Calculations on the homogeneous gas-phase protolytic reaction between GeCl₂F₂ and HF producing GeClF₃ and HCl with ωB97X-D3(BJ) yield a length of the newly formed Ge–F bond in the first product of 1.70 Å, a Ge–F Mayer bond order in the first product (new bond) of 1.05, a Hirshfeld stockholder charge on the first product's germanium atom of 0.67 e, a length of the newly formed H–Cl bond in the second product of 1.28 Å and a H–Cl Mayer bond order in the second product (new bond) of 0.99.